First-principles data

| crystal | system | theory | remark | result |
|---|---|---|---|---|
| reaction Si2H5Cl(g) + e⁻ → SiH2ClSiH2⁺(g, rearranged) + H⁻(g) + e⁻ | parent molecule: chlorodisilane | ωB97M-V//ωB97X-D3(BJ) | not checked against measurements | Eth (thermochemical, 0 K) 10.13 eV |
| amorphous In-Ga oxide (In:Ga = 1:2) | O atom (bonded to 1 In and 2 Ga; 2.76 Å from the defect) at interstitial H (charge -1; as H on metal; nearest metals Ga at 1.5 Å, In at 3.0 Å, In at 3.0 Å, Ga at 3.1 Å and Ga at 3.2 Å) | r²SCAN | such values missed their lab check; a learned potential made the glass; usually not the lowest form at this charge | ¹⁷O quadrupolar coupling constant C_Q 4.54 MHz; quadrupole asymmetry parameter η 0.41 |
| gas-phase abstraction Pt(CH3)2(cod) + CH3 → Pt(cyclo[CH2CH2CHCHCH2CHCHCH])(CH3)2 + CH4 | cod: 1,5-cyclooctadiene | PBE0-D3(BJ)//ωB97X-D3(BJ) | the same calculation in ωB97M-V missed its lab check on activation energies | activation enthalpy at 298 K relative to the separated reactants on the doublet surface 17.5 kJ mol⁻¹ |
| amorphous InGaZnO4 with a low mass density of 5.24 g cm⁻³ | Ga atom (bonded to 5 O; to 4 O without the defect; 2.40 Å from the defect) at interstitial H (charge -1; as a hydroxyl; nearest metals Ga at 2.4 Å, Zn at 2.8 Å, In at 2.9 Å, Ga at 3.0 Å and Ga at 3.2 Å) | HSE06 on r2SCAN geometries | such values missed their lab check; a learned potential made the glass; it may ionize in a larger cell; metals trap two of the electrons, and in HSE06 such forms are almost never as stable as charge +1; includes a lasting rearrangement of the glass | C_Q(⁷¹Ga) -20.3 MHz |
| hydroxylated monoclinic HfO2(-111), with 2.3 terminal OH and 2.3 bridging OH per nm² | surface Hf atom (bonded to 6 O, and to O of the adsorbate; 1.8 Å below the adsorbate-free surface's top heavy atom; one of 2 alike) beside reacted EtCOOH (split into C3H5O2 (on Hf) and H (on O)), coverage 0.76 per nm² | HSE06 ΔSCF on r2SCAN+rVV10 geometries | its lab check passed, but had no case like this; other products may be lower; less sure for a transition metal in a compound | EB(Hf 4f7/2) − EB(substrate Hf 4f7/2) 0.14 eV |
| Hf-doped layered hexagonal Al0.75Sc0.25N with charge-compensating cation vacancies (Hf on 18.8%, vacancies on 6.25% of cation sites), layers held flat | stress-free, one quasi-random Al24Sc12Hf9N48 cell | r2SCAN+rVV10 | - | effective coordination of N atoms 4.1; average bond length of N 2.024 angstrom |
| interstitial O in amorphous In-Ga-Zn oxide (In:Ga:Zn = 3:1:1) | at a site where it rests at charge 0 as a peroxide ion, with O bonded to In at 2.11 Å, In at 2.11 Å, and O bonded to Zn at 2.06 Å, In at 2.15 Å | HSE06 | a learned potential made the glass; not checked against measurements, and a related check on crystals missed; one site in one model | ε(0/2-) − Ev 1.42 eV |
| tetragonal (P42/nmc) HfO2 with Mg on 3.12% of the cation sites and compensating vacancies on 1.56% of the O sites | clamped to the polar phase's (001) plane at -1% biaxial strain, in its own lowest orientation, one quasi-random Hf31MgO63 cell | PBEsol | the same calculation in r2SCAN+rVV10 missed its lab check; the tetragonal cell is distorted, and is tetragonal only on average | average low-frequency dielectric constant at constant strain 27.9; static permittivity normal to the film at fixed strain, with its fourfold axis in the film's plane 32.4; smallest principal static relative permittivity, strain-clamped 21.7; intermediate principal low-frequency dielectric constant at constant strain, ionic plus electronic 26.7; largest eigenvalue of the static dielectric tensor at fixed strain 35.2 |
| Mo(110) whose terrace holds 3.6 Cl atoms per nm² | etch step *MoCl + *Cl → MoCl2(g) (the Mo is an adatom, and takes Cl from the terrace), 1.12 nm² cell | transition-state theory on r2SCAN+rVV10 | not checked against measurements; a lower path may exist; the products lie above the transition state | log10(k [s⁻¹]) of the activated step at 25 °C -1.3; log10(k [s⁻¹]) of the activated step at 250 °C 4.8; log10(k [s⁻¹]) of the activated step at 600 °C 8.0 |
| amorphous SiO2 with 4.1 OH per nm² | reaction O-[C3H9Si]* + MoO2Cl2 → O-MoOCl2(O[C3H9Si])* at a full inhibitor layer of hexamethyldisilazane (bound by SiMe3(NHSiMe3) + H* → SiC3H9* + SiC3H11N; 2.8 per nm²), 1.45 nm² cell, gas at 10 Pa | transition-state theory on r2SCAN+rVV10 | not checked against measurements; one patch of a glass that a learned potential made; the slab has a lower form; with estimated vibrations | log10 of the attempt frequency for reaction from the adsorbed state in s⁻¹ at 400 °C 11.4; log10 of the surface reaction rate constant relative to the adsorbed state, k in s⁻¹, T = 400 °C 1.3 |
| zinc-blende ZnTe | interstitial Ru atom (Ru_i) | HSE06 | a lower state may be missing; spin-orbit coupling matters here, and is left out; less sure for a partly filled d or f shell; a charge may not be stable; this method missed its lab check | ε(2+/1+) − Ev 0.26 eV; Ec − ε(2+/1+) 2.06 eV; ε(0/2-) − Ev 2.27 eV; Ec − ε(0/2-) 0.05 eV |
| missing oxygen atom in amorphous In-Zn oxide with an In-to-Zn atomic ratio of 1:5 | 150-atom sample no. 1, Fermi level at the conduction band minimum, against ½O2 | DD-PBE0 | a learned potential made the glass; not checked against measurements | formation energy at the most stable site in charge state 0 2.18 eV |